First-principles data

Task: estimate the PBEsol+SOC result for InSnCu<sub>4</sub> (#216).
Answer: density of states within about 0.2 eV of the Fermi level 0.235 states/eV per atom

Task: estimate the r²SCAN result for K<sub>2</sub>ZnGeCl<sub>6</sub> (#146).
Answer: volume 32 Å³ per atom

Q: What does r²SCAN give for BaAg2SnS3Se (P1)?
A: The hole mass (harmonic mean over directions) is 0.447 m_e.

Task: estimate the HSE result for CaMgScWO6 (Cm).
Answer: density of states within about 0.4 eV of the Fermi level 0.212 states/eV per atom, highest zone-centre vibration of the computed cell 813.2 cm⁻¹ and energy of mixing from Ca2ScWO6 and Mg2ScWO6 in the C2/m structure 13.36 meV/atom